Computed values

Cu2 Mn1 Pt1 [I4/mmm], +4.5% axial strain in the [110] direction; DFT (r2SCAN); N(E) within ~0.2 eV of EF 0.343 states/eV per atom; Fermi velocity averaged over the Fermi surface 7.126 10⁵ m/s; spin polarisation near the Fermi level -27.86 %; highest spin magnetic moment among all atomic sites 4.103 μB; E_strained − E_unstrained 12.32 meV per atom; longitudinal stress in uniaxial tension (+) or compression (−) 6.009 GPa
Pt2CuSi [P4/mmm]; DFT-PBEsol; N(E) within ~0.2 eV of EF 0.363 states/eV per atom; Fermi velocity averaged over the Fermi surface 6.353 10⁵ m/s; GH 43.52 GPa; E_Hill 122.1 GPa; elastic modulus C11 255.8 GPa; elastic modulus C12 188.3 GPa
ordered Sn0.4Si0.2Ge0.4 [R3m], under 4 GPa; DFT (r2SCAN); N(E) within ~0.2 eV of EF 0.097 states/eV per atom
Mn3 Pb1 [Cmcm]; DFT-PBEsol; N(E) within ~0.2 eV of EF 1.321 states/eV per atom; spin polarisation near the Fermi level 34.83 %; GH 60.18 GPa; E_Hill 155.9 GPa; highest spin magnetic moment among all atomic sites 1.657 μB; polycrystalline Poisson's ratio ν (Hill average) 0.295
VMo5 [Cmmm]; DFT-PBEsol; N(E) within ~0.2 eV of EF 0.542 states/eV per atom
Be5 Co1 [F-43m]; DFT (r2SCAN); N(E) within ~0.2 eV of EF 0.450 states/eV per atom; orientationally averaged unscreened plasma frequency 4.998 eV; orientation-averaged ρλ product 8.557 10⁻¹⁶ Ω m²
N2 Pb1 Ti1 Zr1 [Cmcm], at the lattice parameters of ZrTiPbO2; DFT (LDA); N(E) within ~0.2 eV of EF 0.401 states/eV per atom
Co2 P2 Y1 [I4/mmm], -1.6% biaxial strain parallel to (100); revTPSS; N(E) within ~0.2 eV of EF 0.381 states/eV per atom; spin polarisation near the Fermi level 0.34 %; highest spin magnetic moment among all atomic sites 0.683 μB